Simulation summary

| Compound | Space group | Theory | Remark | Pugh's ductility index (B/G) | P-wave velocity VP [km/s] | Shear wave velocity [km/s] | vm [km/s] | Debye temperature θD [K] | κ_min [W/(m K)] |
|---|---|---|---|---|---|---|---|---|---|
| Sc3YLa | C2/m, No. 12 | r2SCAN | metallic, and in good metals electrons carry most of the heat | 2.48 | 3.98 | 2.04 | 2.28 | 222 | 0.48 |
| InRh2Nd2 | P4/mbm, No. 127 | r2SCAN | metallic, and in good metals electrons carry most of the heat | 3.18 | 3.86 | 1.82 | 2.05 | 215 | 0.52 |
| LuBi2O4I | P4/mmm | r2SCAN | - | 1.75 | 3.85 | 2.19 | 2.43 | 276 | 0.66 |
| Ba2MgIn2Bi4 | C2/m | r2SCAN+rVV10 | metallic, and in good metals electrons carry most of the heat | 2.23 | 2.65 | 1.40 | 1.57 | 145 | 0.29 |
| CrSi4P4 | P1, No. 1 | r2SCAN | metallic, and in good metals electrons carry most of the heat | 1.34 | 8.02 | 4.91 | 5.42 | 627 | 1.5 |
| Cu(O2)F3 | P2/m | r2SCAN+rVV10 | - | 1.70 | 4.42 | 2.53 | 2.82 | 366 | 1.0 |
| Ca2AgSb | Fm-3m | r2SCAN+rVV10 | - | 1.53 | 4.15 | 2.45 | 2.72 | 273 | 0.57 |
| AlGaIr2Mn2Ti2 | C222, No. 21 | r2SCAN | - | 2.79 | 5.01 | 2.46 | 2.77 | 339 | 0.93 |